Q: What does DFT-HSE06 give for Hg4Se2SnTe3 (space group R-3m, No. 166)?
A: The computed band gap E_g is 0.0 eV.

Q: What does DFT-HSE06 give for Ti2Fe2Co2AlGa (space group P-4m2) (on the lattice of Ti2Fe2Ir2AlGa)?
A: The computed smallest direct gap is 1.201 eV.

Task: estimate the DFT-r2SCAN result for NbMoCu3Al3 (space group Pmm2) (-2.4% uniaxial strain along [001]).
Answer: cell parameter a 3.839 Å, cell length b 3.932 Å, c-axis length 7.484 Å, D_calc 6.769 g/cm³, average distance from each atom to its closest neighbor 2.620 Å and shortest Al–neighbor distance in the first coordination shell 2.570 Å

Q: What does GAM give for Bi4Sc5Se (space group Immm, No. 71)?
A: The heat of formation is -0.3 eV per atom.

Task: estimate the DFT-r2SCAN result for C14H4S12 (space group P-1, No. 2) (remark: doubtful).
Answer: m_h* (harmonic average over directions) 1.522 mₑ

Task: estimate the AM05 result for ordered Cs0.5Rb0.5H (space group P4/mmm, No. 123).
Answer: effective mass of electrons 0.39 mₑ

Task: estimate the DFT-PBEsol result for ordered W0.75Mo0.25O3 (space group I4mm, No. 107) (under uniaxial strain of +1.2% in the [100] direction) (remark: doubtful).
Answer: k at 589 nm 0.506

Task: estimate the DFT-HSE06 result for niobium dioxide (space group C2/m, No. 12) (remark: doubtful).
Answer: computed smallest direct gap 0.841 eV

Task: estimate the HSE06+BSE result for Na2O6SeZr (space group R-3, No. 148).
Answer: E_b^exc of the direct-exciton ground state 0.528 eV and refractive index at 589 nm including excitonic effects 2.035

Q: What does HSE06+D3 give for CS2 (space group Cmce) (+3% biaxial strain in the (010) plane)?
A: The V/N is 30 Å^3/atom.

Q: What does DFT-HSE06 give for Al2Ru (space group Fddd, No. 70)?
A: The maximum first-shell Ru–neighbour separation r_max is 2.715 Å.

Task: estimate the r2SCAN+D3(BJ) result for C48H20I4 (space group P-1, No. 2) (remark: doubtful).
Answer: m_h* (harmonic average over directions) 4.287 mₑ

Task: estimate the DFT-r2SCAN result for Fr3KBr4 (space group Cmmm).
Answer: V/N 48 Å^3/atom

Q: What does MS0 give for W3VCrN5 (space group R3m) (remark: not the ground state)?
A: The density of states within about 0.2 eV of the Fermi energy is 0.341 states/eV per atom, the spin polarisation in the vicinity of the Fermi level is 14.21 % and the largest local magnetic moment (spin contribution) is 2.731 μB.

Q: What does PET-OMat-S (machine-learned potential) give for MoNb4 (space group I4/m, No. 87)?
A: The heat of formation is 0.0 eV per atom.

Q: What does DFT-HSE06 give for AuRu2Y3 (space group P4/mmm, No. 123)?
A: The heat of formation is -0.6 eV per atom.